Within r²SCAN, monoclinic AgScP2O7 in C2 is found to have an electron density of states mass of 0.97 m_e, an effective density of conduction states at 300 K of 2.4e+19 per cm³, a distance to the next conduction band of 0.07 eV, a hole mass of 3.3 m_e, a hole density of states mass of 6.9 m_e and an effective density of valence states at 300 K of 4.5e+20 per cm³.
Within r²SCAN, Ag3CuS2 in P1 is found to have an electron density of states mass of 0.34 m_e, an effective density of conduction states at 300 K of 5e+18 per cm³, a distance to the next conduction band of 0.32 eV, a hole mass of 0.64 m_e, a hole density of states mass of 0.79 m_e and an effective density of valence states at 300 K of 1.8e+19 per cm³.